Calculations on Pnma P2O5(100) on R-3c Al2O3(01-12) with r2SCAN+rVV10 yield an interfacial work of separation of 0.358 J/m2, a smallest cross-interface atomic separation of 1.92 Å and an interfacial dipole energy of -0.807 eV. Calculations on Fm-3m CdF2(111) on R-3 SbI3(0001) with r2SCAN+rVV10 yield an interfacial work of separation of 0.271 J/m2, a smallest cross-interface atomic separation of 3.07 Å and an interfacial dipole energy of 0.361 eV. Calculations on I41/a CaWO4(001) on Fd-3m C(100) with r2SCAN+rVV10 yield an interfacial work of separation of 1.41 J/m2, a smallest cross-interface atomic separation of 1.43 Å and an interfacial dipole energy of -1.59 eV. With r2SCAN+rVV10, we obtain for R-3c AlF3(01-12) on Fm-3m CaO(100) an interfacial work of separation of 0.368 J/m2, a smallest cross-interface atomic separation of 2.40 Å and an interfacial dipole energy of 0.0230 eV. With r2SCAN+rVV10, we obtain for cubic Xe(110) deposited on orthorhombic ZnCl2(010) an interfacial work of separation of 0.102 J/m2, a smallest cross-interface atomic separation of 3.77 Å and an interfacial dipole energy of -0.182 eV. With r2SCAN+rVV10, we obtain for 4H-CdBr2(0001) [4H polytype] deposited on orthorhombic SrGd2O4(100), lattice match 2 an interfacial work of separation of 0.250 J/m2, a smallest cross-interface atomic separation of 3.02 Å and an interfacial dipole energy of 0.0993 eV. With r2SCAN+rVV10, we obtain for Fm-3m CeO2(111) on Cmcm La3TaO7(110) an interfacial work of separation of 1.22 J/m2, a smallest cross-interface atomic separation of 2.09 Å and an interfacial dipole energy of 1.55 eV. Calculations on hexagonal TaSi2(0001) deposited on hexagonal AlN(11-20), lattice match 2 with r2SCAN+rVV10 (remark: this method failed a lab check: work of separation) yield an interfacial work of separation of 2.36 J/m2. Calculations on hexagonal CdS(0001)A deposited on trigonal MgI2(0001) with r2SCAN+rVV10 yield an interfacial work of separation of 0.280 J/m2, a smallest cross-interface atomic separation of 3.35 Å and an interfacial dipole energy of 0.597 eV. Calculations on tetragonal CuInS2(110) deposited on tetragonal MgAs4(100) with r2SCAN+rVV10 yield an interfacial work of separation of 0.719 J/m2, a smallest cross-interface atomic separation of 2.36 Å and an interfacial dipole energy of 0.510 eV. Calculations on ReO3-type ScF3(110) deposited on palmierite-type Ba3V2O8(01-12) with r2SCAN+rVV10 yield an interfacial work of separation of 1.55 J/m2, a smallest cross-interface atomic separation of 1.98 Å and an interfacial dipole energy of 2.34 eV. With r2SCAN+rVV10, we obtain for trigonal NiTe2(0001) deposited on trigonal SnS2(0001) (remark: this method failed a lab check: work of separation) an interfacial work of separation of 0.308 J/m2.